DFT results

* InSn (space group P4/mmm), (110) surface, 11.7 Å film: DFT-LDA work function 4.09 eV
* δ-hafnium nitride: DFT (PBEsol) lattice constant a 4.502 Å, density 14.01 g/cm³, mean distance to the nearest neighbour 2.251 Å, mean distance from Hf to its 6 nearest neighbours 2.251 Å; vs expt.: a = 4.518 Å (fcc), density 13.94 g/cm³ (fcc)
* Li₄RhH₄ (space group I4/m): DFT (r2SCAN) density of states within about 0.4 eV of the Fermi level 0.130 states/eV per atom
* Lu2TaNbO8 (space group P2), Br substituting for O (site 1 of 4), 1 in 16: r²SCAN+rVV10 (remark: doubtful: it includes the strain energy of another functional's geometry) substitution energy 6.53 eV
* lanthanum indate (space group R3̄c): SevenNet-0 (machine-learned potential) highest zone-centre vibration of the computed cell 593.3 cm⁻¹
* Pd4S (space group P-421c): DFT (r2SCAN) lattice constant a 5.150 Å, lattice constant c 5.616 Å; vs expt.: a = 5.115, c = 5.59 Å (tetragonal, Pd4Se type)
* A-type lanthanum oxide, fluorine dopant on an oxygen site (6-fold site), under +1% of biaxial strain in the (0001) plane, 1 in 18: DFT (PBE) (remark: doubtful) net spin moment of the cell 0.378 μB, largest spin moment on one atom 0.021 μB
* ZrSn2S6, sheet: DFT (r2SCAN) hole mass (harmonic mean over directions) 0.411 m_e